Computed values

amorphous SiO2 surface with 4.1 OH groups per square nanometer, reaction O-H* + O-Mg(EtCp)* → (O)2Mg* + EtCpH (later ligand exchange; following O-H* + Mg(EtCp)2 → O-Mg(EtCp)* + EtCpH; the grafted Mg is bonded to one O and one OH of the surface), 1.45 nm² cell | r2SCAN+rVV10 (remark: not checked against measurements; one patch of a glass that a learned potential made) | reaction energy (to the separated products): 2.14 eV | reaction energy (to the separated products, at the best site found): 1.64 eV | reaction energy (to the adsorbed products, before desorption): 0.07 eV | desorption energy of the gaseous product: 2.06 eV
monoclinic HfO2(-111), initially bare, with O replaced by S at 0.8 per nm², recoil ejection of S from the surface, kick along the outward normal to the S atom, which has 3 S-Hf bonds to the surface and is outermost, 1.31 nm² cell at 0 K | r2SCAN | mean length of its S-Hf bonds to the surface (before the kick): 2.62 Å | Bader charge of the kicked S (before the kick): -1.20 e | mean Bader charge of the Hf bonded to it (before the kick): 2.54 e
bare Mo(110), one impact of a neutral 75 eV Ar atom, incident along the normal, aimed at a point 0.1 Å from the highest Mo atom, on a line that passes 0.10 Å from Mo at the top and 1.47 Å from Mo 2.1 Å below the top, slab at 0 K, depths below the host's highest atom, negative above it | r2SCAN molecular dynamics (remark: one trajectory, not a mean) | kinetic energy of the projectile (at 22.6 fs): 11.72 eV | kinetic energy of the projectile (at 30.3 fs): 15.97 eV | kinetic energy of the projectile (at 37.5 fs): 16.42 eV | kinetic energy of the projectile (at 44.8 fs): 16.54 eV | kinetic energy of the projectile (at 52.1 fs): 16.55 eV
bare TiO2 rutile (110) surface, O atom (in CHO2; bonded to C, and to Ti of the surface; one of 2 alike) of reacted HCOOH (split into CHO2 (on Ti) and H (on O)), coverage 0.87 per nm² | r2SCAN+rVV10 (remark: other products may be lower) | bond length O-C: 1.26 Å | bond length O-Ti (to the surface): 2.04 Å | height above the adsorbate-free surface's top heavy atom: 0.7 Å